KNa2P (space group Fm-3m) by DFT-PBEsol (remark: without LO-TO splitting) → highest zone-center phonon frequency 168 cm-1